DFT results

| Crystal | System | Method | Remark | Lower limit of log10 of the uptake rate on W(110) over that on Si3N4 (150 °C) | Lower limit of log10 of the uptake rate on W(110) over that on Si3N4 (250 °C) | Lower limit of log10 of the uptake rate on W(110) over that on Si3N4 (350 °C) | Upper limit of log10 of the uptake rate on W(110) over that on Si3N4 (150 °C) | Upper limit of log10 of the uptake rate on W(110) over that on Si3N4 (250 °C) | Upper limit of log10 of the uptake rate on W(110) over that on Si3N4 (350 °C) |
|---|---|---|---|---|---|---|---|---|---|
| pristine W(110) compared with an amorphous Si3N4 surface carrying 4.3 NH2 and 4.3 NH groups per nm² | initial uptake of methoxo(methyl)bis(methylcyclopentadienyl)hafnium after the inhibitor acetylacetone (enol) (100 Pa; a full layer wherever it stays), precursor supplied at 10 Pa | transition-state theory on optB88-vdW//r²SCAN+rVV10 (no better than guessing on published processes) | r2SCAN+rVV10 missed its lab check on sticking probabilities; first steps on ideal surfaces, not a film's selectivity; one patch of a glass that a learned potential made; the limits are for a further step that takes 1 s or no time; the slab has a lower form; this approach missed its lab check on selectivity; uptake on W(110) may be too high | 50.4 | 40.9 | 34.5 | 71.4 | 57.8 | 48.6 |